Computed values

Al4 Co3 Pt1 (space group P4/mmm, tetragonal), ε = +1.5% along [110], all other strain components zero by PBEsol -> reflectance at 589 nm 47.57 %, refractive index at 589 nm 2.622, absorption index k at 589 nm 2.624, refractive index at 193 nm 2.069, absorption index k at 193 nm 2.370
N3 Ti4 (space group I4/mmm, tetragonal), P = 10 GPa by v2-sregTM -> reflectance at 589 nm 55.61 %, refractive index at 589 nm 2.599, absorption index k at 589 nm 3.235, refractive index at 193 nm 2.052, absorption index k at 193 nm 1.759
epsilon-FeSi (space group P213), -4.5% biaxial strain in the (110) plane by r2SCAN (remark: doubtful: two programs disagree under PBEsol) -> reflectance at 589 nm 47.98 %, refractive index at 589 nm 4.316, absorption index k at 589 nm 2.219, refractive index at 193 nm 2.946
CaAuBi (space group P63mc), +3% biaxial strain in the (0001) plane by PBEsol -> reflectance at 589 nm 54.82 %, refractive index at 589 nm 4.637, absorption index k at 589 nm 3.046, refractive index at 193 nm 0.979, absorption index k at 193 nm 1.938
Fe1 Si2 Ti2 (space group C2/m, monoclinic), (001) plane strained biaxially by -2% by r2SCAN -> reflectance at 589 nm 53.78 %, refractive index at 589 nm 3.307, absorption index k at 589 nm 3.174, refractive index at 193 nm 2.002, absorption index k at 193 nm 2.055
Hf3 In2 (space group R-3m, rhombohedral), P = 0.5 GPa by r2SCAN -> reflectance at 589 nm 50.40 %, refractive index at 589 nm 3.461, absorption index k at 589 nm 2.830, refractive index at 193 nm 1.392, absorption index k at 193 nm 2.264
BaYPdNiO5 (space group P4mm) by r²SCAN-L -> reflectance at 589 nm 43.39 %, refractive index at 589 nm 1.786, absorption index k at 589 nm 2.204, refractive index at 193 nm 1.939, absorption index k at 193 nm 0.900
FeNi9Pd2 (space group P4/mmm) by r2SCAN -> reflectance at 589 nm 71.51 %, refractive index at 589 nm 2.317, absorption index k at 589 nm 4.640, refractive index at 193 nm 1.144, absorption index k at 193 nm 1.815
LaY2RhPd2In3 (space group Amm2) by LAK -> reflectance at 589 nm 45.68 %, refractive index at 589 nm 2.979, absorption index k at 589 nm 2.471, refractive index at 193 nm 1.193, absorption index k at 193 nm 1.724
In3GaAl2PN5 (space group Cm) by PBEsol -> reflectance at 589 nm 25.19 %, refractive index at 589 nm 2.991, absorption index k at 589 nm 0.250, refractive index at 193 nm 2.154, absorption index k at 193 nm 1.852
Co1 Cu1 W1 (space group I4mm, tetragonal), keeping the WRuCu lattice by PBEsol -> reflectance at 589 nm 57.66 %, refractive index at 589 nm 4.095, refractive index at 193 nm 1.201, absorption index k at 193 nm 2.110
Co1 Fe2 Nb3 (space group P4/mmm, tetragonal) by PBEsol -> reflectance at 589 nm 57.23 %, refractive index at 589 nm 3.696, absorption index k at 589 nm 3.538, refractive index at 193 nm 0.882, absorption index k at 193 nm 2.446
Mg2Cu2PAs (space group P-6m2) by r2SCAN -> reflectance at 589 nm 46.47 %, refractive index at 589 nm 4.061, absorption index k at 589 nm 2.175, refractive index at 193 nm 1.494, absorption index k at 193 nm 2.118
Al1 Cu1 Ir1 Zr1 (space group F-43m, cubic) by r2SCAN -> reflectance at 589 nm 44.87 %, refractive index at 589 nm 4.237, absorption index k at 589 nm 1.821, refractive index at 193 nm 1.982, absorption index k at 193 nm 2.383
Co1 Nb6 Pt1 (space group Pm-3, cubic) by PBEsol -> reflectance at 589 nm 67.13 %, refractive index at 589 nm 3.269, absorption index k at 589 nm 4.643, refractive index at 193 nm 1.445, absorption index k at 193 nm 2.779
As2 Cu2 Pb1 (space group I-42d, tetragonal) by r2SCAN -> reflectance at 589 nm 48.89 %, refractive index at 589 nm 2.426, absorption index k at 589 nm 2.692, refractive index at 193 nm 1.224, absorption index k at 193 nm 2.090
S3 Si2 (space group P-31m, trigonal) by rev-vdW-DF2 -> reflectance at 589 nm 30.83 %, refractive index at 589 nm 3.431, absorption index k at 589 nm 0.454, refractive index at 193 nm 2.120, absorption index k at 193 nm 2.610
In1 La1 Pt4 (space group Cmmm, orthorhombic) by MS0 -> reflectance at 589 nm 61.53 %, refractive index at 589 nm 2.761, absorption index k at 589 nm 3.816, refractive index at 193 nm 1.535, absorption index k at 193 nm 1.530
CsCl-type NiTi by TPSS -> reflectance at 589 nm 36.60 %, refractive index at 589 nm 3.360, absorption index k at 589 nm 1.480, refractive index at 193 nm 1.084, absorption index k at 193 nm 1.864
L10 NbIr, ε_[001] = -1%, uniaxial by r2SCAN -> reflectance at 589 nm 54.67 %, refractive index at 193 nm 1.363, absorption index k at 193 nm 2.840
Ca2 Mo1 O6 Sc1 (space group C2/m, monoclinic) by PBEsol -> reflectance at 589 nm 13.69 %, refractive index at 589 nm 2.174, absorption index k at 589 nm 0.016, refractive index at 193 nm 2.131
Ga1 Si1 Zr6 (space group P-6m2, hexagonal) by mTASK -> reflectance at 589 nm 52.78 %, refractive index at 589 nm 3.244, absorption index k at 589 nm 3.078, refractive index at 193 nm 1.928, absorption index k at 193 nm 2.181
Co3 Ti1 (space group Fm-3m, cubic) by r2SCAN -> reflectance at 589 nm 56.10 %, refractive index at 589 nm 4.146, absorption index k at 589 nm 3.361, refractive index at 193 nm 0.801, absorption index k at 193 nm 1.809
Al4 As1 Ga1 N4 (space group I-4m2, tetragonal), ε_[001] = -1.5%, uniaxial by MVS (remark: doubtful) -> reflectance at 589 nm 8.071 %, refractive index at 589 nm 1.757, absorption index k at 589 nm 0.210
CuAl2-type FeGe2, ε_[001] = +0.75%, uniaxial by PBEsol -> reflectance at 589 nm 49.39 %, refractive index at 589 nm 3.905, absorption index k at 589 nm 2.608, refractive index at 193 nm 1.198, absorption index k at 193 nm 3.083
Mg2 S4 Si1 (space group P-3m1, trigonal) by HSE06+BSE -> reflectance at 589 nm 16.52 %, refractive index at 589 nm 2.370
Cu1 Pd9 Sn2 (space group P4/mmm, tetragonal) by MVS -> reflectance at 589 nm 66.08 %, refractive index at 589 nm 2.342, absorption index k at 589 nm 4.055, refractive index at 193 nm 1.235, absorption index k at 193 nm 1.573
Mn4CoAl5 (space group P4/mmm), -0.5% biaxial strain in the (001) plane by PBEsol -> reflectance at 589 nm 51.27 %, refractive index at 589 nm 2.431, absorption index k at 589 nm 2.861, refractive index at 193 nm 2.233, absorption index k at 193 nm 2.564
Ag2 Au2 Ga1 (space group P4/mbm, tetragonal), ε_[110] = -1%, uniaxial by PBEsol -> reflectance at 589 nm 76.47 %, refractive index at 589 nm 1.103, absorption index k at 589 nm 3.786, refractive index at 193 nm 1.221, absorption index k at 193 nm 1.430
Al3 Ga3 N5 P1 (space group Pmm2, orthorhombic), ε_[010] = -1%, uniaxial by PBEsol -> reflectance at 589 nm 18.56 %, refractive index at 589 nm 2.509, absorption index k at 589 nm 0.102, refractive index at 193 nm 2.478, absorption index k at 193 nm 1.933
Ge2 Pb1 Si5 (space group Pmm2, orthorhombic), P = 4 GPa by r2SCAN -> reflectance at 589 nm 42.45 %, refractive index at 193 nm 0.982, absorption index k at 193 nm 2.756
Hf4N2AsS (space group P-6m2) by r2SCAN -> reflectance at 589 nm 54.75 %, refractive index at 589 nm 3.142, absorption index k at 589 nm 3.258, refractive index at 193 nm 1.995, absorption index k at 193 nm 1.601